Relaxed structures from a DFT study of an ordered monolayer of the phosphonic acid C6H6F9O3P (R-PO(OH)2 → RPO3H* + ½ H2, R = 1H,1H,2H,2H-perfluorohexyl) on bare TiN(100)

They can include metastable forms, forms that only their symmetry keeps from distorting, and reference structures, such as a clean host or a free molecule. Many lattices were held, and may come from another functional. Learned potentials proposed many of the starting structures, and made any amorphous part.

A slab (12 C, 18 F, 10 H, 24 N, 6 O, 2 P and 24 Ti atoms), relaxed in rev-vdW-DF2 with the first 24 atoms held:
96
Lattice="4.9708 -3.3138 0 4.9708 7.4561 0 0 0 36" pbc="T T F"
N 2.485 -1.657 1
Ti 4.556 -1.243 1
N 0 0 1
Ti 2.071 0.414 1
N 4.142 0.828 1
Ti 6.213 1.243 1
N 1.657 2.485 1
Ti 3.728 2.9 1
N 5.799 3.314 1
Ti 7.87 3.728 1
N 3.314 4.971 1
Ti 5.385 5.385 1
Ti 2.485 -1.657 3.112
N 4.556 -1.243 3.112
Ti 0 0 3.112
N 2.071 0.414 3.112
Ti 4.142 0.828 3.112
N 6.213 1.243 3.112
Ti 1.657 2.485 3.112
N 3.728 2.9 3.112
Ti 5.799 3.314 3.112
N 7.87 3.728 3.112
Ti 3.314 4.971 3.112
N 5.385 5.385 3.112
Ti 4.558 -1.244 5.227
Ti 2.069 0.414 5.226
Ti 6.213 1.255 5.241
N 1.661 2.49 5.241
Ti 3.742 2.906 5.25
Ti 5.373 5.381 5.242
N 7.453 5.794 5.242
N 4.142 0.829 5.255
N 5.8 3.316 5.262
Ti 7.87 3.715 5.251
N 3.313 4.969 5.265
N 4.969 7.455 5.259
Ti 1.657 2.485 7.239
Ti 7.454 5.798 7.239
N 4.556 -1.244 7.343
N 2.07 0.413 7.34
N 6.225 1.229 7.321
N 3.709 2.906 7.339
N 7.857 3.742 7.344
N 5.401 5.379 7.324
Ti 0.016 0.02 7.392
Ti 4.128 0.802 7.38
Ti 8.296 1.685 7.379
Ti 5.778 3.293 7.377
O 4.213 0.892 9.398
O 4.941 7.353 9.417
O 8.454 1.914 9.527
O 5.625 3.066 9.5
P 4.627 2.114 10.212
H 6.831 3.681 10.243
H 3.365 3.889 10.211
P 8.954 3.195 10.251
O 3.352 2.95 10.64
O 7.684 4.034 10.691
H 6.232 0.884 11.416
H 5.739 5.501 11.489
C 5.367 1.496 11.724
C 4.874 6.124 11.775
H 3.972 -0.18 11.957
H 5.279 7.092 12.12
H 5.735 2.352 12.312
H 3.581 4.526 12.544
C 4.384 0.653 12.551
H 3.546 1.269 12.913
C 4.04 5.47 12.882
H 8.205 2.831 13.211
F 6.054 -0.86 13.322
C 5.118 0.074 13.746
F 5.917 4.263 13.739
C 4.904 5.149 14.091
F 3.657 -1.73 14.202
F 5.814 1.074 14.391
F 5.521 6.286 14.564
C 4.199 -0.615 14.796
F 3.555 3.331 14.768
F 3.183 0.249 15.099
C 4.087 4.505 15.252
F 8.036 2.048 15.552
F 5.893 -1.908 15.859
C 4.882 -1.037 16.137
F 5.838 3.299 16.323
C 4.834 4.184 16.579
F 8.342 4.625 16.673
F 5.4 0.069 16.75
F 5.367 5.337 17.083
C 3.949 -1.723 17.185
F 3.379 2.406 17.312
F 2.986 -0.874 17.605
C 3.951 3.562 17.712
F 2.984 4.42 18.105
F 4.699 -2.085 18.253
F 4.751 3.299 18.774

A slab (12 C, 18 F, 10 H, 24 N, 6 O, 2 P and 24 Ti atoms), relaxed in rev-vdW-DF2 with the first 24 atoms held:
96
Lattice="4.9708 -3.3138 0 4.9708 7.4561 0 0 0 36" pbc="T T F"
N 2.485 -1.657 1
Ti 4.556 -1.243 1
N 0 0 1
Ti 2.071 0.414 1
N 4.142 0.828 1
Ti 6.213 1.243 1
N 1.657 2.485 1
Ti 3.728 2.9 1
N 5.799 3.314 1
Ti 7.87 3.728 1
N 3.314 4.971 1
Ti 5.385 5.385 1
Ti 2.485 -1.657 3.112
N 4.556 -1.243 3.112
Ti 0 0 3.112
N 2.071 0.414 3.112
Ti 4.142 0.828 3.112
N 6.213 1.243 3.112
Ti 1.657 2.485 3.112
N 3.728 2.9 3.112
Ti 5.799 3.314 3.112
N 7.87 3.728 3.112
Ti 3.314 4.971 3.112
N 5.385 5.385 3.112
Ti 2.074 0.401 5.243
Ti 6.215 1.233 5.196
N 1.656 2.474 5.227
Ti 3.718 2.9 5.244
N 5.798 3.322 5.235
Ti 7.885 3.734 5.249
Ti 4.554 -1.252 5.26
N 0.003 0.002 5.27
N 4.142 0.826 5.267
N 8.284 1.66 5.275
Ti 5.378 5.406 5.254
N 7.457 5.797 5.264
N 6.207 1.237 7.199
Ti 5.785 3.342 7.225
N 2.104 0.426 7.321
Ti 1.678 2.452 7.268
Ti 2.518 -1.645 7.388
N 4.568 -1.241 7.36
Ti 4.181 0.857 7.389
Ti 8.224 1.644 7.397
N 3.731 2.908 7.358
N 7.857 3.723 7.364
N 5.358 5.369 7.367
Ti 4.957 7.429 7.388
O 2.397 -1.556 9.421
O 0.29 0.006 9.52
O 4.794 1.14 9.468
O 7.456 1.535 9.495
O 6.493 -0.77 9.557
H 5.755 -1.433 9.687
P 6.198 0.801 9.963
P 6.271 6.557 10.236
H 4.729 4.731 10.485
C 5.464 5.214 11.152
H 6.287 4.501 11.333
O 2.065 -0.036 11.356
H 1.544 0.699 11.733
C 6.23 0.984 11.767
F 4.566 -1.613 11.865
H 6.382 2.07 11.889
H 7.148 0.504 12.13
H 4.072 0.846 12.111
H 8.759 2.69 12.321
C 4.814 5.637 12.476
C 5.015 0.597 12.62
F 4.126 3.386 12.924
C 4.954 -0.865 12.967
H 5.388 6.438 12.966
F 6.218 -1.37 13.305
C 4.797 4.483 13.453
H 5.051 1.162 13.562
F 6.086 4.052 13.701
F 8.641 4.871 14.002
C 4.007 -1.269 14.148
F 2.861 -0.518 14.079
F 7.836 1.952 14.577
C 4.138 4.812 14.824
F 3.13 2.725 15.375
F 4.855 5.825 15.406
C 4.61 -1.105 15.58
F 5.228 0.115 15.677
F 5.532 -2.085 15.79
C 4.033 3.636 15.846
F 5.246 3.02 15.974
F 7.781 5.152 16.628
C 3.571 -1.191 16.746
F 2.77 -0.107 16.767
F 7.435 1.5 17.245
C 3.581 4.053 17.284
F 4.244 -1.248 17.919
F 4.558 4.741 17.914
F 3.317 2.932 17.995

A slab (12 C, 18 F, 10 H, 24 N, 6 O, 2 P and 24 Ti atoms), relaxed in rev-vdW-DF2 with the first 24 atoms held:
96
Lattice="4.9708 -3.3138 0 4.9708 7.4561 0 0 0 36" pbc="T T F"
N 2.485 -1.657 1
Ti 4.556 -1.243 1
N 0 0 1
Ti 2.071 0.414 1
N 4.142 0.828 1
Ti 6.213 1.243 1
N 1.657 2.485 1
Ti 3.728 2.9 1
N 5.799 3.314 1
Ti 7.87 3.728 1
N 3.314 4.971 1
Ti 5.385 5.385 1
Ti 2.485 -1.657 3.112
N 4.556 -1.243 3.112
Ti 0 0 3.112
N 2.071 0.414 3.112
Ti 4.142 0.828 3.112
N 6.213 1.243 3.112
Ti 1.657 2.485 3.112
N 3.728 2.9 3.112
Ti 5.799 3.314 3.112
N 7.87 3.728 3.112
Ti 3.314 4.971 3.112
N 5.385 5.385 3.112
Ti 4.54 -1.264 5.223
Ti 2.055 0.393 5.238
N 4.142 0.828 5.236
Ti 6.232 1.264 5.231
N 1.657 2.486 5.234
Ti 3.743 2.921 5.219
N 5.805 3.32 5.26
Ti 7.873 3.727 5.257
N 3.32 4.976 5.271
Ti 5.384 5.385 5.263
N 7.451 5.792 5.264
N 4.967 7.45 5.266
Ti 6.626 -0.828 7.217
Ti 4.143 0.828 7.221
N 4.566 -1.216 7.314
N 3.712 2.873 7.3
N 7.867 3.717 7.336
N 5.393 5.397 7.348
Ti 4.977 -3.3 7.391
Ti 2.484 -1.638 7.375
N 2.082 0.432 7.364
N 6.207 1.223 7.353
Ti 5.808 3.291 7.385
Ti 3.309 4.961 7.414
O 4.866 -3.071 9.445
O 5.607 3.284 9.397
O 2.653 -1.687 9.519
O 3.443 4.734 9.466
P 3.919 -2.18 10.233
P 4.617 4.108 10.221
H 6.17 5.592 10.434
O 4.668 -0.817 10.685
H 3.357 2.262 10.945
O 5.435 5.217 11.019
H 5.487 -0.974 11.202
H 7.707 3.631 11.412
C 3.983 2.993 11.489
C 8.452 4.379 11.739
H 4.851 2.44 11.881
H 9.353 3.818 12.033
H 7.352 0.965 12.267
C 3.215 3.656 12.633
H 7.07 5.846 12.622
F 1.581 1.932 12.909
C 7.936 5.228 12.905
H 3.884 4.305 13.219
H 3.752 -1.558 13.285
C 2.638 2.6 13.556
F 6.468 3.49 13.633
F 3.565 1.63 13.85
C 7.5 4.325 14.041
F 8.537 3.498 14.428
F 5.981 0.651 14.585
C 7.055 -0.142 14.896
F 5.771 5.61 15.023
C 7.007 5.089 15.305
F 5.683 -2.017 15.432
F 3.063 3.954 15.449
F 2.89 -1.322 15.543
C 1.65 2.134 15.975
F 2.733 1.398 16.349
F 6.323 3.042 16.344
C 6.914 4.245 16.616
F 4.949 0.193 17.048
F 8.176 4.025 17.084
C 6.025 -0.581 17.292
F 4.781 4.933 17.49
C 6.1 4.912 17.771
F 6.955 0.155 17.941
F 6.526 6.179 17.987
F 5.648 -1.606 18.091
F 6.284 4.194 18.904

A slab (12 C, 18 F, 10 H, 28 N, 6 O, 2 P and 28 Ti atoms), relaxed in rev-vdW-DF2 with the first 28 atoms held:
104
Lattice="-5.7992 7.4561 0 -5.7992 -3.3138 0 0 0 36" pbc="T T F"
Ti -6.214 -1.243 1
N -4.142 -0.829 1
Ti -2.071 -0.414 1
N 0 0 1
N -6.628 0.828 1
Ti -4.557 1.243 1
N -2.485 1.657 1
N -9.113 2.485 1
Ti -7.042 2.9 1
N -4.971 3.314 1
Ti -2.9 3.728 1
Ti -9.527 4.556 1
N -7.456 4.971 1
Ti -5.385 5.385 1
N -6.214 -1.243 3.112
Ti -4.142 -0.829 3.112
N -2.071 -0.414 3.112
Ti 0 0 3.112
Ti -6.628 0.828 3.112
N -4.557 1.243 3.112
Ti -2.485 1.657 3.112
Ti -9.113 2.485 3.112
N -7.042 2.9 3.112
Ti -4.971 3.314 3.112
N -2.9 3.728 3.112
N -9.527 4.557 3.112
Ti -7.456 4.971 3.112
N -5.385 5.385 3.112
N -5.798 -3.312 5.247
Ti -6.192 -1.227 5.226
Ti -2.089 -0.433 5.216
Ti -8.684 0.434 5.215
Ti -4.577 1.226 5.225
N -2.485 1.657 5.239
Ti -7.061 2.898 5.24
N -4.972 3.311 5.247
Ti -9.507 4.56 5.239
Ti -5.385 5.383 5.235
N -4.141 -0.831 5.261
N -6.629 0.83 5.261
N -9.12 2.487 5.261
N -7.45 4.969 5.261
Ti -2.486 1.656 7.221
Ti -4.978 3.31 7.235
Ti -11.592 4.144 7.235
N -2.052 -0.391 7.312
N -7.031 2.907 7.345
N -2.919 3.703 7.309
N -9.539 4.547 7.341
N -6.218 -1.258 7.357
Ti -4.148 -0.808 7.393
Ti -6.621 0.806 7.392
N -4.552 1.257 7.357
Ti -9.111 2.466 7.371
Ti -7.458 4.991 7.369
N -5.385 5.385 7.371
O -3.914 -0.788 9.426
O -6.863 0.766 9.429
O -8.95 2.313 9.483
O -7.623 5.137 9.489
P -7.699 1.759 10.225
H -9.548 3.596 10.243
H -7.041 3.847 10.185
P -8.874 5.687 10.234
O -6.805 2.985 10.683
O -9.755 4.468 10.726
H -3.357 3.604 11.305
H -1.767 -0.186 11.356
C -2.497 -0.93 11.721
C -8.348 0.933 11.698
H -6.81 -0.618 11.873
H -3.342 -0.378 12.161
H -8.837 1.693 12.329
H -7.143 4.725 12.254
C -7.4 0.05 12.522
F -5.4 1.356 12.606
C -7.649 5.573 12.742
F -5.63 6.824 12.737
H -2.205 2.734 13.194
C -6.427 0.841 13.38
H -8.409 5.154 13.418
C -6.604 6.294 13.565
F -5.09 -1.041 13.897
F -5.243 4.384 13.878
F -7.059 1.913 13.98
F -1.363 -0.097 14.247
C -5.776 -0.017 14.51
C -5.876 5.375 14.593
F -3.777 1.271 14.734
F -9.633 3.292 14.713
F -6.769 -0.564 15.274
F -6.816 4.791 15.398
C -4.795 0.728 15.469
C -4.809 6.059 15.505
F -3.471 4.093 15.896
F -3.482 -1.212 16.057
F -5.464 1.732 16.108
F -11.197 3.741 16.23
C -4.088 5.118 16.525
C -4.14 -0.156 16.584
F -8.953 2.525 17.188
F -3.254 0.607 17.265
F -5.074 -0.61 17.448
F -4.962 4.617 17.425

A slab (12 C, 18 F, 10 H, 28 N, 6 O, 2 P and 28 Ti atoms), relaxed in rev-vdW-DF2 with the first 28 atoms held:
104
Lattice="-5.7992 7.4561 0 -5.7992 -3.3138 0 0 0 36" pbc="T T F"
Ti -6.214 -1.243 1
N -4.142 -0.829 1
Ti -2.071 -0.414 1
N 0 0 1
N -6.628 0.828 1
Ti -4.557 1.243 1
N -2.485 1.657 1
N -9.113 2.485 1
Ti -7.042 2.9 1
N -4.971 3.314 1
Ti -2.9 3.728 1
Ti -9.527 4.556 1
N -7.456 4.971 1
Ti -5.385 5.385 1
N -6.214 -1.243 3.112
Ti -4.142 -0.829 3.112
N -2.071 -0.414 3.112
Ti 0 0 3.112
Ti -6.628 0.828 3.112
N -4.557 1.243 3.112
Ti -2.485 1.657 3.112
Ti -9.113 2.485 3.112
N -7.042 2.9 3.112
Ti -4.971 3.314 3.112
N -2.9 3.728 3.112
N -9.527 4.557 3.112
Ti -7.456 4.971 3.112
N -5.385 5.385 3.112
Ti -6.218 -1.245 5.23
Ti -2.087 -0.415 5.236
N -6.627 0.832 5.246
Ti -4.535 1.246 5.238
N -9.113 2.485 5.24
Ti -7.022 2.918 5.23
Ti -2.919 3.708 5.216
Ti -9.507 4.576 5.219
Ti -5.407 5.368 5.23
N -5.798 7.454 5.247
N -4.149 -0.826 5.254
N -2.48 1.655 5.265
N -4.97 3.311 5.261
N -7.456 4.975 5.264
Ti -0.007 -0.002 7.24
Ti -6.626 0.83 7.231
Ti -9.116 2.489 7.222
Ti -4.145 -0.844 7.345
N -2.063 -0.405 7.337
N -8.681 0.439 7.306
N -4.568 1.229 7.343
N -9.538 4.537 7.311
N -6.216 -1.243 7.353
Ti -2.476 1.661 7.395
N -7.049 2.887 7.367
Ti -4.975 3.33 7.39
Ti -7.448 4.963 7.387
N -5.379 5.399 7.364
O -4.747 3.321 9.421
O -4.086 -1.074 9.486
O -2.607 1.829 9.45
O -7.666 5.024 9.49
H -4.505 0.27 10.22
P -3.843 2.354 10.187
P -8.974 5.36 10.181
O -9.909 4.043 10.353
O -4.712 1.132 10.721
H -9.506 3.338 10.901
H -8.436 0.732 11.31
H -2.301 -0.558 11.746
C -3.302 3.238 11.665
H -5.165 4.376 11.789
C -2.846 -1.511 11.859
H -4.881 -0.747 12.11
H -2.7 2.561 12.289
C -4.499 3.791 12.448
H -7.962 5.233 12.35
C -4.136 -1.329 12.672
H -4.586 -2.302 12.917
H -5.089 2.963 12.868
F -9.213 2.508 13.078
C -4.049 4.68 13.585
F -3.168 0.568 13.767
F -5.888 6.167 13.807
C -3.881 -0.602 13.975
F -5.778 0.827 14.009
F -8.92 0.727 14.371
C -5.225 5.175 14.494
F -6.064 -1.276 14.645
C -5.205 -0.21 14.707
F -6.098 4.135 14.675
F -3.12 -1.383 14.821
F -9.708 3.398 15.74
C -4.831 5.716 15.903
F -0.808 -0.127 16.164
C -5.062 0.214 16.202
F -4.098 1.179 16.297
F -6.746 1.936 16.3
F -4.276 4.703 16.631
F -7.367 -0.119 16.786
C -6.006 6.284 16.767
F -4.679 -0.874 16.933
C -6.358 0.776 16.872
F -6.927 5.325 17.009
F -5.498 6.705 17.949
F -6.097 1.01 18.18

A slab (12 C, 18 F, 10 H, 28 N, 6 O, 2 P and 28 Ti atoms), relaxed in rev-vdW-DF2 with the first 28 atoms held:
104
Lattice="-5.7992 7.4561 0 -5.7992 -3.3138 0 0 0 36" pbc="T T F"
Ti -6.214 -1.243 1
N -4.142 -0.829 1
Ti -2.071 -0.414 1
N 0 0 1
N -6.628 0.828 1
Ti -4.557 1.243 1
N -2.485 1.657 1
N -9.113 2.485 1
Ti -7.042 2.9 1
N -4.971 3.314 1
Ti -2.9 3.728 1
Ti -9.527 4.556 1
N -7.456 4.971 1
Ti -5.385 5.385 1
N -6.214 -1.243 3.112
Ti -4.142 -0.829 3.112
N -2.071 -0.414 3.112
Ti 0 0 3.112
Ti -6.628 0.828 3.112
N -4.557 1.243 3.112
Ti -2.485 1.657 3.112
Ti -9.113 2.485 3.112
N -7.042 2.9 3.112
Ti -4.971 3.314 3.112
N -2.9 3.728 3.112
N -9.527 4.557 3.112
Ti -7.456 4.971 3.112
N -5.385 5.385 3.112
Ti -6.228 -1.241 5.228
N -4.149 -0.83 5.243
Ti -2.082 -0.417 5.228
N -6.63 0.833 5.248
Ti -4.538 1.255 5.236
Ti -7.04 2.909 5.246
Ti -2.92 3.731 5.243
Ti -9.504 4.551 5.2
Ti -5.378 5.365 5.234
N -5.798 7.453 5.237
N -2.485 1.658 5.26
N -9.111 2.485 5.277
N -4.974 3.309 5.27
N -7.446 4.973 5.251
Ti -0.023 0 7.224
Ti -6.637 0.826 7.238
N -9.527 4.567 7.228
Ti -4.143 -0.862 7.284
N -2.068 -0.411 7.345
N -4.565 1.207 7.336
N -6.214 -1.247 7.352
N -8.691 0.438 7.356
Ti -2.474 1.643 7.368
Ti -9.139 2.525 7.383
N -7.042 2.887 7.358
Ti -4.963 3.307 7.392
Ti -7.404 4.977 7.355
N -5.383 5.392 7.36
O -4.178 -1.625 9.533
O -2.566 1.772 9.476
O -4.859 3.038 9.486
O -9.466 3.239 9.542
O -7.554 4.983 9.451
P -8.933 4.601 9.961
H -4.146 -0.815 10.115
P -3.805 2.229 10.218
O -4.462 0.827 10.781
H -8.622 0.761 11.249
H -5 0.941 11.593
C -3.344 3.202 11.68
C -8.987 4.733 11.767
H -5.217 -1.922 11.944
H -5.466 3.729 11.887
H -10.94 3.766 11.963
H -8.491 5.674 12.059
H -8.385 3.903 12.169
H -2.615 2.65 12.294
C -10.424 4.677 12.306
C -4.551 3.699 12.506
H -4.376 4.725 12.862
F -4.817 1.495 13.442
C -4.783 2.865 13.746
F -1.107 -0.142 13.819
F -7.128 2.512 13.8
C -10.434 4.697 13.821
F -6.479 -1.304 14.15
F -3.839 -1.74 14.297
F -9.912 3.509 14.312
C -6.052 -2.579 14.442
F -6.385 4.511 14.396
C -6.129 3.171 14.483
F -3.742 3.024 14.626
C -6.159 -2.808 15.985
F -2.761 0.523 15.96
C -6.175 2.757 15.987
F -5.7 1.482 16.107
F -8.423 1.902 16.099
F -6.059 6.624 16.235
F -5.133 -2.165 16.614
C -1.693 1.004 16.636
F -8.122 4.034 16.565
F -7.548 -0.961 16.653
C -7.584 2.797 16.661
F -5.37 3.604 16.692
F -1.749 0.558 17.911
F -7.444 2.486 17.97

A slab (12 C, 18 F, 10 H, 28 N, 6 O, 2 P and 28 Ti atoms), relaxed in rev-vdW-DF2 with the first 28 atoms held:
104
Lattice="-5.7992 7.4561 0 -5.7992 -3.3138 0 0 0 36" pbc="T T F"
Ti -6.214 -1.243 1
N -4.142 -0.829 1
Ti -2.071 -0.414 1
N 0 0 1
N -6.628 0.828 1
Ti -4.557 1.243 1
N -2.485 1.657 1
N -9.113 2.485 1
Ti -7.042 2.9 1
N -4.971 3.314 1
Ti -2.9 3.728 1
Ti -9.527 4.556 1
N -7.456 4.971 1
Ti -5.385 5.385 1
N -6.214 -1.243 3.112
Ti -4.142 -0.829 3.112
N -2.071 -0.414 3.112
Ti 0 0 3.112
Ti -6.628 0.828 3.112
N -4.557 1.243 3.112
Ti -2.485 1.657 3.112
Ti -9.113 2.485 3.112
N -7.042 2.9 3.112
Ti -4.971 3.314 3.112
N -2.9 3.728 3.112
N -9.527 4.557 3.112
Ti -7.456 4.971 3.112
N -5.385 5.385 3.112
Ti -6.219 -1.243 5.239
Ti -2.09 -0.409 5.235
N -6.627 0.83 5.247
Ti -4.535 1.244 5.24
N -9.112 2.485 5.239
Ti -7.021 2.914 5.224
Ti -2.917 3.705 5.219
Ti -9.508 4.577 5.221
Ti -5.406 5.37 5.222
N -5.798 7.456 5.245
N -4.15 -0.827 5.261
N -2.48 1.656 5.271
N -4.97 3.311 5.256
N -7.457 4.976 5.256
Ti -0.008 0.002 7.234
Ti -6.623 0.828 7.236
Ti -9.114 2.491 7.219
N -2.062 -0.4 7.329
N -8.684 0.438 7.318
N -4.572 1.23 7.335
N -9.537 4.533 7.328
N -5.375 5.402 7.347
N -6.216 -1.243 7.377
Ti -4.134 -0.856 7.355
Ti -2.492 1.667 7.413
N -7.051 2.887 7.354
Ti -4.981 3.337 7.382
Ti -7.441 4.959 7.372
O -4.829 3.328 9.408
O -7.537 5.085 9.419
O -3.981 -1.063 9.527
O -2.73 1.798 9.479
H -4.624 0.179 10.172
P -4.014 2.285 10.172
P -8.675 5.625 10.264
O -4.955 1.065 10.563
H -7.755 0.857 10.792
O -9.44 4.41 10.995
H -1.778 0.091 11.131
H -9.261 1.777 11.068
C -8.587 1.02 11.501
H -8.798 3.829 11.459
C -2.123 -0.852 11.59
C -3.561 3.036 11.747
H -7.023 6.037 11.89
H -2.948 2.32 12.309
H -4.492 3.212 12.311
F -7.337 2.826 12.378
H -3.86 0.078 12.546
C -7.921 1.591 12.733
C -3.034 -0.605 12.798
H -3.489 -1.544 13.149
F -6.907 0.781 13.168
F -9.986 2.506 13.457
F -1.605 1.147 13.589
C -8.856 1.892 13.946
C -2.259 -0.018 13.964
F -7.074 6.572 14.392
F -3.427 4.024 14.524
F -8.246 4.101 14.583
F -4.114 1.232 14.735
C -8.248 2.817 15.051
C -3.185 0.32 15.172
F -6.961 2.443 15.309
F -3.849 -0.828 15.526
F -1.809 2.025 16.128
F -10.344 3.024 16.197
C -9.023 2.821 16.408
C -2.502 0.894 16.452
F -1.63 -0.034 16.945
F -8.854 1.656 17.067
F -4.357 2.223 17.231
F -8.546 3.825 17.179
C -3.48 1.271 17.615
F -4.168 0.189 18.041
F -2.749 1.752 18.648

A slab (12 C, 18 F, 10 H, 28 N, 6 O, 2 P and 28 Ti atoms), relaxed in rev-vdW-DF2 with the first 28 atoms held:
104
Lattice="-5.7992 7.4561 0 -5.7992 -3.3138 0 0 0 36" pbc="T T F"
Ti -6.214 -1.243 1
N -4.142 -0.829 1
Ti -2.071 -0.414 1
N 0 0 1
N -6.628 0.828 1
Ti -4.557 1.243 1
N -2.485 1.657 1
N -9.113 2.485 1
Ti -7.042 2.9 1
N -4.971 3.314 1
Ti -2.9 3.728 1
Ti -9.527 4.556 1
N -7.456 4.971 1
Ti -5.385 5.385 1
N -6.214 -1.243 3.112
Ti -4.142 -0.829 3.112
N -2.071 -0.414 3.112
Ti 0 0 3.112
Ti -6.628 0.828 3.112
N -4.557 1.243 3.112
Ti -2.485 1.657 3.112
Ti -9.113 2.485 3.112
N -7.042 2.9 3.112
Ti -4.971 3.314 3.112
N -2.9 3.728 3.112
N -9.527 4.557 3.112
Ti -7.456 4.971 3.112
N -5.385 5.385 3.112
Ti -6.215 -1.237 5.223
Ti -2.097 -0.41 5.203
Ti -4.538 1.256 5.238
Ti -7.042 2.905 5.243
Ti -2.918 3.724 5.242
Ti -9.517 4.554 5.227
Ti -5.37 5.367 5.233
N -5.8 7.452 5.231
N -4.153 -0.828 5.252
N -6.629 0.832 5.25
N -2.482 1.661 5.269
N -9.108 2.485 5.261
N -4.974 3.31 5.266
N -7.451 4.974 5.254
N -2.072 -0.417 7.231
Ti -6.626 0.83 7.241
Ti -11.58 4.15 7.213
Ti -7.463 4.991 7.289
N -5.402 5.405 7.322
N -6.208 -1.243 7.353
Ti -4.175 -0.837 7.362
N -8.677 0.399 7.353
N -4.562 1.246 7.352
Ti -2.465 1.631 7.384
Ti -9.11 2.503 7.368
N -7.042 2.902 7.376
Ti -4.97 3.308 7.38
N -9.531 4.557 7.35
O -3.996 -0.786 9.454
O -2.223 1.099 9.505
O -9.264 2.371 9.45
O -4.879 3.469 9.497
O -7.402 5.97 9.635
P -2.667 -0.28 9.991
P -4.137 4.57 10.224
H -6.594 5.864 10.209
H -8.052 -0.058 10.782
O -5.216 5.377 11.179
C -8.737 0.566 11.384
H -7.472 2.33 11.366
C -2.657 -0.29 11.804
H -0.467 0.057 11.795
H -5.621 4.817 11.874
H -2.815 -1.338 12.11
H -3.533 0.28 12.145
C -8.009 1.708 12.101
H -3.458 3.214 12.091
C -1.358 0.29 12.402
F -5.992 0.501 12.492
H -1.416 1.385 12.463
H -8.726 2.357 12.63
F -5.852 3.256 13.025
C -7.013 1.199 13.115
F -6.781 5.813 13.747
C -1.106 -0.256 13.792
C -6.371 2.35 13.941
F -7.612 0.33 14.007
F -10.328 3.727 14.019
F -5.433 -1.715 14.135
F -4.111 1.686 14.132
C -5.612 -3.023 14.489
F -2.171 0.005 14.623
F -7.354 2.978 14.644
C -5.201 1.979 14.901
F -4.506 4.252 15.212
F -5.533 0.885 15.641
C -4.771 3.11 15.891
C -5.633 -3.096 16.051
F -3.602 -1.83 16.257
F -6.13 6.463 16.445
F -6.448 -2.107 16.518
F -3.651 2.72 16.537
F -9.265 3.451 16.56
C -10.042 4.54 16.744
F -5.734 3.352 16.803
F -10.233 4.707 18.073

A slab (6 C, 9 F, 5 H, 16 N, 3 O, 1 P and 16 Ti atoms), relaxed in rev-vdW-DF2 with the first 16 atoms held:
56
Lattice="5.7992 3.3138 0 -4.9708 3.3138 0 0 0 36" pbc="T T F"
N 0 0 1
N -2.485 1.657 1
Ti -0.414 2.071 1
N 1.657 2.485 1
Ti 3.728 2.9 1
Ti -2.9 3.728 1
N -0.828 4.142 1
Ti 1.243 4.556 1
Ti 0 0 3.112
Ti -2.485 1.657 3.112
N -0.414 2.071 3.112
Ti 1.657 2.485 3.112
N 3.728 2.9 3.112
N -2.9 3.728 3.112
Ti -0.828 4.142 3.112
N 1.243 4.557 3.112
N 0 0 5.246
N -2.485 1.657 5.242
Ti -0.4 2.097 5.234
Ti 3.715 2.874 5.229
Ti -2.885 3.755 5.226
Ti 1.227 4.532 5.234
N 1.657 2.487 5.258
N -0.828 4.143 5.264
Ti -4.969 3.312 7.235
Ti 3.313 4.969 7.225
N 3.744 2.919 7.336
N -2.912 3.711 7.318
N -0.425 2.057 7.367
Ti 1.65 2.496 7.382
Ti -0.823 4.137 7.393
N 1.25 4.57 7.374
O 1.81 2.396 9.444
O -1.042 4.185 9.491
P -2.322 4.666 10.161
O -3.342 3.435 10.45
H -2.941 2.682 10.93
H 4.265 3.617 10.933
C 3.027 2.001 11.803
C 4.195 3.001 11.846
H 0.188 5.794 11.954
H 2.09 2.481 12.126
F -0.347 2.356 12.436
H -1.752 4.482 12.492
F 2.916 4.801 12.708
C 3.966 3.926 13.023
C -0.642 1.501 13.473
F 0.443 0.696 13.692
F 3.566 3.209 14.129
F 0.651 4.122 14.23
F -1.973 3.159 14.572
C -0.887 2.349 14.771
C 0.292 3.269 15.219
F 1.359 2.528 15.579
F -1.143 1.519 15.821
F -0.109 3.999 16.283

A slab (6 C, 9 F, 5 H, 16 N, 3 O, 1 P and 16 Ti atoms), relaxed in rev-vdW-DF2 with the first 16 atoms held:
56
Lattice="4.9708 -3.3138 0 3.3138 4.9708 0 0 0 36" pbc="T T F"
N 2.485 -1.657 1
Ti 4.556 -1.243 1
N 0 0 1
Ti 2.071 0.414 1
N 4.142 0.828 1
Ti 6.213 1.243 1
N 1.657 2.485 1
Ti 3.728 2.9 1
Ti 2.485 -1.657 3.112
N 4.556 -1.243 3.112
Ti 0 0 3.112
N 2.071 0.414 3.112
Ti 4.142 0.828 3.112
N 6.213 1.243 3.112
Ti 1.657 2.485 3.112
N 3.728 2.9 3.112
N 2.486 -1.656 5.244
Ti 4.577 -1.255 5.248
Ti 2.052 0.428 5.245
N 4.142 0.828 5.245
Ti 6.232 1.23 5.242
Ti 3.708 2.913 5.243
N 0 0.001 5.259
N 1.657 2.486 5.263
Ti 2.489 -1.655 7.237
Ti 4.142 0.826 7.241
N 6.193 1.257 7.342
N 3.749 2.886 7.337
N 4.546 -1.235 7.387
Ti 6.622 -0.834 7.399
Ti 0.006 0.008 7.39
N 2.084 0.406 7.374
O 1.782 2.633 9.482
O 3.23 4.809 9.46
P 2.743 3.567 10.192
O 3.998 2.634 10.619
H 4.586 3.037 11.289
H 4.052 -2.029 11.367
H 5.865 0.89 11.503
C 6.941 0.834 11.733
C 4.148 -2.762 12.185
H 5.216 -2.792 12.459
H 7.068 0.074 12.518
F 3.339 -0.003 12.751
F 5.314 2.63 13.13
C 6.689 2.689 13.394
C 3.657 -0.811 13.82
F 4.998 -0.687 14.069
F 6.917 1.871 14.474
F 2.846 2.044 14.474
F 1.53 -0.378 14.826
C 2.875 -0.289 15.071
C 3.153 1.194 15.482
F 4.443 1.37 15.83
F 3.181 -1.064 16.149
F 2.372 1.496 16.544
